First-principles data

Calculations on the Σ7 (321)[-111] symmetric tilt grain boundary in fcc Cu (pulled along its normal at 0 K with the lateral lattice held, 50-site bicrystal 4.4 Å across at its narrowest with boundaries 12 Å apart, 450 eV cutoff) with r2SCAN (remark: not checked against measurements; usually a few % past an instability) yield a theoretical tensile strength (peak normal stress) of 15.6 GPa.